DFT results

Task: estimate the ωB97M-V/SMD//B3LYP-D4 result for the aqueous oxidation of the Si-Si bond of Si(SiH3)(NH2)(OH)-SiH3 (a cluster model of silicon with nitrogen) by HO2⁻ (with 3 extra water molecules treated explicitly, 1 mol L⁻¹ etchant, oxidation via a multistep mechanism) (remark: this method missed its lab check).
Answer: electronic energy of the reactant complex relative to the separated reactants -66.2 kJ/mol, electronic energy of the first transition state relative to the separated reactants (Si-O forms) -43.8 kJ/mol, electronic energy of the intermediate relative to the separated reactants (adduct) -71.0 kJ/mol, electronic energy of the second transition state relative to the separated reactants (Si-O forms, Si-Si breaks, O-O breaks and H transfer) -46.3 kJ/mol and electronic energy of the product complex relative to the separated reactants -608.7 kJ/mol

Q: What does r2SCAN+rVV10 give for the etch step CH3F(g) → CH3 (on 1 N) + F (on 1 Ga) (CH3F breaking its C-F bond) on clean GaN(10$\bar{1}$0) surface (simulation cell of 0.99 nm²) (remark: not checked against measurements)?
A: The activation barrier (from the adsorbed state) is 1.25 eV, the transition-state energy (relative to the separated reactants) is 0.57 eV and the reverse barrier is 3.51 eV.

Q: What does r2SCAN give for complex of one oxygen vacancy and 2 fluorine atoms near the a-Al$_{2}$O$_{3}$/a-In$_{3}$GaZn$_{2}$O$_{8}$ interface (0.6 angstroms inside the In$_{3}$GaZn$_{2}$O$_{8}$ (amorphous) from interface 2) (remark: one site in one model; not checked against measurements)?
A: The binding energy (positive if bound) relative to 2 free F atoms (charge 0 before and after) is 10.96 eV.

Task: estimate the r2SCAN+rVV10 result for the reaction Si-H + H2O → Si-OH + H2 of one molecule with one Si-H bond in hydrogenated amorphous silicon, with 10% H (modelled as H12Si108) (mean over 3 typical bonds) (remark: barely checked against measurements; a learned potential made the glass; some cells of the glass have a lower form; probably about 0.2 eV too low, to judge by coupled cluster on molecules).
Answer: transition-state energy (relative to the free gas and the empty glass) 1.47 eV

Task: estimate the r2SCAN result for a nearest-neighbor F$_{O}$–N$_{O}$ pair in ZnO (lowest-energy structure taken separately for each charge) (remark: not checked against measurements).
Answer: lowest principal value of the elastic dipole (positive if it expands the crystal) (charge +1, Fermi level at the valence band top) 3.7 eV, middle principal value of the elastic dipole (positive if it expands the crystal) (charge +1, Fermi level at the valence band top) 5.9 eV and highest principal value of the elastic dipole (positive if it expands the crystal) (charge +1, Fermi level at the valence band top) 7.4 eV

Task: estimate the r2SCAN+rVV10 result for silicon-doped tetragonal Hf$_{0.5}$Zr$_{0.5}$O$_{2}$ (P42/nmc) with 6.25% of cation sites taken by Si and 1.56% of O sites empty without charge compensation (σ = 0, single SQS configuration, Hf$_{15}$Zr$_{15}$Si$_{2}$O$_{63}$) (remark: not checked against measurements; the tetragonal cell is distorted, and is tetragonal only on average).
Answer: shortest edge of the pseudocubic cell 5.035 Å, middle edge of the pseudocubic cell 5.054 Å and longest edge of the pseudocubic cell 5.192 Å

Task: estimate the rev-vdW-DF2//r2SCAN+rVV10 result for the reaction O-H* + Hf(OiPr)4 → O-Hf(OiPr)3* + iPrOH (Hf(OiPr)4 = tetraisopropoxohafnium) at a full inhibitor layer of bis(dimethylamino)dimethylsilane (bound by SiMe2(NMe2)2 + H* → SiC4H12N* + C2H7N; 2.1 per nm²), less one molecule per cell, on amorphous SiO2 with 4.1 OH per nm² (1.45 nm² cell) (remark: not checked against measurements; one patch of a glass that a learned potential made; the reference layer relaxed to a lower form; the slab has a lower form).
Answer: reaction energy (from the separated reactants to the adsorbed products) -1.51 eV

Q: What does ωB97M-V//ωB97X-D3(BJ) give for the gas-phase dissociation CH2(SiMe3)2⁺ → (CH3)3SiCHSi(CH3)3 + H⁺ (parent molecule: bis(trimethylsilyl)methane) (remark: not checked against measurements)?
A: The dissociation energy at 0 K is 8.92 eV.